DFT-PBEsol run on Zr4Al3 [P6/mmm], reconfigured defect derived from N substituting for Zr, initially on the 2e Zr site (remark: not checked against measurements; a host atom left its site as it relaxed; it's magnetic in only some functionals) finished: formation energy above that of the most favorable N site, at the Zr-rich extreme where the formation energy of a native defect falls to zero = 2.16 eV, formation energy above that of the most favorable N site, at the Al-rich extreme where the formation energy of a native defect falls to zero = 0.97 eV, formation energy relative to the most stable N site, at the midpoint of the chemical potential range = 1.56 eV
TASK on r²SCAN+rVV10 geometries run on a shorted capacitor of tetragonal (P4mm) PbZr0.5Ti0.5O3 (001) between Ag(001) electrodes, 16 cation planes thick, ending in (Zr,Ti)O2 below and PbO above, ordered alloy, fcc Ag strained to fit the film, single domain (remark: not checked against measurements; sensitive to the k-mesh; an interface reacted; such voltages were far off in lab checks, mostly with the wrong sign) finished: V_bi at D = 0 (top electron barrier minus bottom) = 0.24 V